Ge2V2Te5 (P3m1, #156) was studied in vdW-DF-C09 (remark: doubtful), where its density of states within about 0.4 eV of the Fermi level equals 0.668 states/eV per atom and its spin polarisation near the Fermi level equals 82.62 %.